Simulation summary

According to DFT-HSE06, the (10-10) surface of MoIr3 (P63/mmc) (9.5 Å film) has a density of states within about 0.2 eV of the Fermi level of 0.460 states/eV per atom.
According to DFT-PBEsol, the (100) surface of SrZn2GeSi (I4mm) (8.7 Å film) (remark: doubtful) has a density of states within about 0.2 eV of the Fermi level of 0.324 states/eV per atom.
According to DFT-HSE06, AuNb(100) (Cmme) (5.4 Å thin film) has a density of states within about 0.2 eV of the Fermi level of 0.550 states/eV per atom.
At the DFT-PBEsol level, Ni3CoFe(001) (Cmcm) (5.2 Å thin film) shows a density of states within about 0.2 eV of the Fermi level of 1.170 states/eV per atom, a spin polarisation near the Fermi level of -70.32 % and a largest spin moment on one atom of 3.047 μB.